According to r2SCAN, LiCu3 (112) (No. 139) has a work function of 4.02 eV. At the r2SCAN level, Hf3Co (021) (No. 63) shows a work function of 3.26 eV. According to r2SCAN, HfTi5N5 (101) (No. 12) has a work function of 2.81 eV. According to r2SCAN, MnGe2Se4 (0001) (No. 166) has a work function of 5.18 eV. At the r2SCAN level, CaCu (111) (No. 63) shows a work function of 3.04 eV. At the r2SCAN level, Mg3RhSn (112) (No. 63) shows a work function of 3.70 eV. At the PBEsol level, MgCuAs (013) (No. 62) shows a work function of 4.20 eV. According to r2SCAN, CaIr2B2 (111) (No. 70) has a work function of 3.47 eV. According to r2SCAN, the (100) surface of LaAu4 (I4/mmm) has a work function of 4.55 eV. At the r2SCAN level, Ti4WIr3 (114) (No. 139) shows a work function of 4.62 eV. At the r2SCAN level, La3InN (132) (No. 63) shows a work function of 2.54 eV. According to r2SCAN, Ni3Ir2 (101) (No. 12) has a work function of 4.55 eV. According to r2SCAN, La3B2N3 (11-1) (No. 10) has a work function of 1.70 eV. According to r2SCAN, TiTa3Si2 (110) (No. 42) has a work function of 3.98 eV. According to r2SCAN, Ni2Ga3 (10-10) (No. 164) (spin polarization neglected) has a work function of 4.63 eV. At the r2SCAN+rVV10 level, UPt8 (411) (No. 139) shows a work function of 4.95 eV. At the r2SCAN level, YPt4In4 (0001) (No. 194) shows a work function of 4.40 eV. According to r2SCAN, orthorhombic monostrontium ruthenate (120) has a work function of 4.24 eV. In experiments on SrRuO3 (perovskite, Pnma), the work function is 5.2 eV. At the r2SCAN level, Nd2Nb3Si4 (30-2) (No. 14) shows a work function of 3.50 eV. According to r2SCAN+rVV10, the (001) surface of ZrTiAs (I4/mmm) has a work function of 2.96 eV. According to r2SCAN, the (012) surface of WNi (P21/m) (no spin) has a work function of 4.93 eV. According to r2SCAN, Ir2Al3 (001) (No. 71) has a work function of 3.13 eV. According to r2SCAN, Zr3Co (001) (No. 63) has a work function of 2.99 eV. At the r2SCAN level, HfMoTc (100) (No. 74) shows a work function of 4.22 eV. According to PBEsol, the (121) surface of Nd3Cu4Ge4 (Immm) has a work function of 3.81 eV. According to r2SCAN, Nb4AlSb2 (110) (No. 140) has a work function of 4.91 eV. At the r2SCAN level, TcNi2 (001) (No. 71) (spin polarization neglected) shows a work function of 5.10 eV. At the LDA level, TiNb7 (114) (No. 139) shows a work function of 4.77 eV. According to r2SCAN, Nb4CuSi (101) (No. 124) has a work function of 4.03 eV. According to r2SCAN, Nb2VC2 (01-15) (No. 166) has a work function of 4.27 eV. At the r2SCAN level, B82-Zr2Al (11-24) (No. 194) shows a work function of 3.74 eV. According to r2SCAN, FeCo5 (151) (No. 65) has a work function of 4.67 eV.